{"formula": "thermal ALD of W on W(110) from WCl6, then CH3OH", "case": "doses: 10 Pa for 2 s then 100 Pa for 10 s, with 5 s purges", "xc": "a mean-field microkinetic model on r²SCAN+rVV10//rev-vdW-DF2 (worse than guessing on published processes)", "remark": "this model missed its lab check; saturation is unsure, as dense layers rebuild the surface; no growth of W, with solid WCl4 favoured; that may be false, as this functional puts deposition too far uphill", "net growth per cycle (GPC) of W at 100 °C [atoms/nm²]": 0.00}